Compound & Space group & System & Functional & Remark & Specific surface energy [J/m2] \\
\hline
monoclinic ZnGaTiN3 & No. 4 & (101) face & r2SCAN & - & 1.42 \\
orthorhombic Cd2GaAsS2 & No. 31 & (132) face & r2SCAN+rVV10 & - & 0.66 \\
orthorhombic Ca2Be3N3F & No. 64 & (100) face & r2SCAN & - & 1.01 \\
tetragonal ScRh2Ga9 & No. 87 & (114) face & r2SCAN & - & 0.85 \\
triclinic Y8CoAl7W8O48 & No. 1 & (1-10) face, spin polarization neglected & r2SCAN+rVV10 & - & 1.67 \\
hexagonal Cs5SiAs3 & No. 189 & (0001) face & r2SCAN & - & 0.07 \\
triclinic AgMgF5 & No. 2 & (001) face & r2SCAN & - & 0.49 \\
monoclinic ZnSb2 & No. 14 & (100) face & r2SCAN+rVV10 & - & 0.41 \\
rhombohedral Hf2Te3 & No. 148 & (2-1-16) face & r2SCAN+rVV10 & - & 0.74 \\
hexagonal lanthanum monosulphide (LaS) & No. 194 & (10-11) face & r2SCAN & - & 0.85 \\
orthorhombic SnGeSi2 & No. 33 & (110) face & r2SCAN & - & 1.08 \\
rhombohedral Na6LaSb3 & No. 166 & (10-11) face & r2SCAN & perhaps lowered by a distortion & 0.49 \\